Computed values

| crystal | space group | case | theory | remark | result |
|---|---|---|---|---|---|
| amorphous In-Ga-Zn oxide (In:Ga:Zn = 1:3:2) | - | O atom (bonded to 1 In, 1 Ga and 1 Zn; 2.95 Å from the defect) at an O vacancy holding one H (charge -1; as H on metal; the missing O was bonded to 2 In and 1 Ga; nearest metals Ga at 1.8 Å, In at 1.8 Å, In at 2.0 Å, Ga at 3.2 Å and Ga at 3.2 Å) | LAK on r2SCAN geometries | such values missed their lab check; a learned potential made the glass; it may ionize in a larger cell; metals trap two of the electrons, and in HSE06 such forms are almost never as stable as charge +1 | ¹⁷O quadrupole coupling constant (C_Q) 4.30 MHz |
| a-SiO2 (4.1 OH/nm²) | - | bis(cyclopentadienyl)dihydridomolybdenum adsorbed on a full inhibitor layer of (dimethylamino)trimethylsilane (bound by SiMe3(NMe2) + H* → SiC3H9* + C2H7N; 2.8 per nm²), less one molecule per cell,, 1.45 nm² supercell | transition-state theory on optB88-vdW//r2SCAN+rVV10 | not checked against measurements; one patch of a glass that a learned potential made; the slab has a lower form; with estimated vibrations | Arrhenius activation energy for molecular desorption (250 °C) 0.82 eV; decadic logarithm of the molecular desorption rate constant in s⁻¹ at 150 °C 7.3; decadic logarithm of the molecular desorption rate constant in s⁻¹ at 250 °C 9.2; decadic logarithm of the molecular desorption rate constant in s⁻¹ at 350 °C 10.4 |
| bare W(110) substrate | - | ordered monolayer of the amine C6H7N (R-NH2 → RNH2*, R = phenyl), areal density 3.54 nm⁻², 1-molecule supercell | rev-vdW-DF2 | this kind of calculation missed its lab check | coating thickness t (highest atom of the surface before coating to highest atom of the monolayer, H ignored) 5.1 Å |
| cubic BN | - | nickel interstitial (Ni_i), charge state +2, 2 unpaired electrons, free-carrier scattering neglected | PBEsol (partly with r2SCAN force constants) + T-matrix and Boltzmann transport | the same calculation in r2SCAN missed its lab check on dopants that give free carriers; the defect's scattering is probably a little low; leaves out scattering by the defect's spin or reorientation; rough, as a distortion around the defect is nearly unstable | defect concentration at which κ_latt(300 K) is 10% below its defect-free value 1.7e+18 per cm³; defect concentration at which κ_latt(300 K) is 50% below its defect-free value 2.9e+19 per cm³ |
| dissociation of adsorbed COOH into adsorbed CO2 and H on Mo/N-terminated β-Mo2N(001) | - | - | rev-vdW-DF2 | - | stretched O-H bond length in the TS geometry (bond breaking) 1.31 Å; magnitude of the TS imaginary frequency with the slab atoms held fixed 1412 cm^-1; net charge on the adsorbate at the saddle point (Bader partitioning) -0.91 e; ZPE(TS) − ZPE(reactant state) -0.13 eV |
| InGaZnO4 | P2/m | silicon-nitrogen pair (Si_Ga–N_O), Ga and Zn ordered in rows, charge 0, C1 symmetry, local vibrational mode: the highest of 4, shared by the defect's N and Si | RPBE at r2SCAN's lattice | its lab check passed, but had no case like this | harmonic frequency 915 cm^-1 |
| Ti | P63/mmc | randomly placed P atoms on Ti sites, 12.0 per 100 lattice sites | DFT (PBEsol) | the lattice partly rebuilt itself on relaxing; a cell changed shape, which a film might not allow | shortest P–P distance 2.81 Å; shortest P–Ti distance 2.34 Å; shortest Ti–Ti distance 2.43 Å |
| (100) 180° domain wall in tetragonal Pb0.667Sr0.333TiO3 | - | one random 180-site configuration | HSE06 on r2SCAN+rVV10 geometries | not checked against measurements; its three steps pass no Sr; may not be converged with the cell's length | mean domain-wall motion barrier (rigid planar wall, one step) 36 mJ/m² |
| diamond cubic Si | Fd-3m | manganese interstitial (Mn_i), spin-3/2 defect with charge 0 in a roughly C_3v configuration | DD-PBE0 on HSE06 geometries | - | summed spin population Σρ(Mn) 3.10 electrons; summed spin population Σρ(Si) -0.10 electrons |
| amorphous indium gallium zinc oxide (In:Ga:Zn = 2:1:3 in atomic ratio) with interstitial hydrogen | - | independent structural model 5 with 162 atoms | HSE06 + transition-state theory with r2SCAN prefactors | a learned potential made the glass; the activation energy is too high, to judge by measurements | Ea(D) of the defect (q = +1, 100–400 °C) 1.51 eV; base-10 logarithm of the diffusivity prefactor D0 in cm²/s in the +1 charge state, 100–400 °C -1.0 |
| (001)-oriented polar orthorhombic Hf0.5Zr0.5O2 (space group Pca2_1) between short-circuited (110)-oriented molybdenum electrodes | - | 8 cation planes thick, ordered alloy, bcc Mo strained to fit the film, abrupt single-domain model, polarization counted from cubic fluorite, with 1/2 N added for each outermost cation at its top interface, polarized away from the top interface, at the interface that the polarization points toward | r2SCAN+rVV10 | not checked against measurements | interfacial separation (outermost film cations to first electrode plane) 2.57 Å; buckling of the first electrode layer 0.34 Å; area-normalized Bader charge of the adjacent half-electrode 0.26 e/nm²; Bader atomic charge averaged over the film's outermost O atoms -1.26 e; maximum protrusion of film oxygen beyond the film's outermost cations 1.10 Å |
| Cu at the (10-11)[1-210] symmetric tilt grain boundary in hcp Ru | - | one solute atom per 0.66 nm² | DFT (PBEsol) | the same calculation in r2SCAN missed its lab check | energy change on moving the solute from a substitutional site in bulk Ru to the most stable segregation site -0.55 eV |
| CH2N(CH2)CHC adsorbed on δ-Ni2Si(100) (b < a < c setting) with Ni termination | - | - | rev-vdW-DF2 | - | net atoms-in-molecules (AIM) charge of the adsorbate -1.04 e; ΔΦ upon adsorption (1 adsorbate per 1.05 nm²) -0.50 eV; highest harmonic wavenumber of the adsorbate 3062 cm^-1 |
| polar orthorhombic (Pca21) ZrO2 with La on 3.12% of the cation sites and Cl on 1.56% of the anion sites | - | stress-free, one quasi-random Zr31LaO63Cl cell | r2SCAN+rVV10 | - | Q_Bader(La), mean 2.16 e; Q_Bader(Zr), mean 2.68 e; Q_Bader(O), mean -1.34 e; Q_Bader(Cl), mean -0.69 e |
| gallium zinc oxide (amorphous, 1 Ga per 1 Zn) | - | O atom (bonded to 3 Zn; 3.22 Å from the defect) at an O vacancy holding one H (charge +1; as H on metal; the missing O was bonded to 2 Ga and 2 Zn; nearest metals Ga at 1.8 Å, Zn at 2.0 Å, Ga at 2.5 Å, Zn at 2.7 Å and Zn at 2.9 Å) | r2SCAN meta-GGA | such values missed their lab check; a learned potential made the glass | ¹⁷O quadrupole coupling constant (C_Q) 4.33 MHz; asymmetry parameter η of the electric field gradient tensor 0.74 |
| formation of HF and Si(NH2)(SiH3)3 from SiF(SiH3)3 and NH3 in aqueous solution | - | undissociated species, c = 1 mol/L, pure H2O as implicit solvent only | LC-ωPBE-D3(BJ)/SMD//B3LYP-D4 | checked against only a few measurements; the continuum hydrates HF too weakly | ΔG_rxn at 25 °C 61.0 kJ/mol |